Simulation summary

Compound, Case, Method, Remark, "log10 of the equilibrium site occupancy (fraction of sites) by the intact molecule at 250 °C, neglecting reactions"
a-Si3N4 slab terminated by NH2 (4.3 nm⁻²) and NH (4.3 nm⁻²), "Mo(CO)6 adsorbed on a full inhibitor layer of hexafluoroacetylacetone (enol) (bound by Hhfac + NH2* → C5HO2F6* + NH3; 1.7 per nm²), 1.16 nm² cell, gas at 10 Pa", transition-state theory on HSE06-D3(BJ)//r2SCAN+rVV10, not checked against measurements; one patch of a glass that a learned potential made; the slab has a lower form; with estimated vibrations, -9.4